Computed values

1. NbVCl6 (#162): r2SCAN+U+rVV10 rigidity modulus 9 GPa, Young modulus 24 GPa
2. HfNb2H4 (I41/a): GGA-PBEsol rigidity modulus 59 GPa, Young modulus 158 GPa
3. Nb3WMo (#12): r2SCAN meta-GGA rigidity modulus 65 GPa, Young modulus 178 GPa
4. MnPd5H4 (#65): r2SCAN meta-GGA rigidity modulus 47 GPa, Young modulus 128 GPa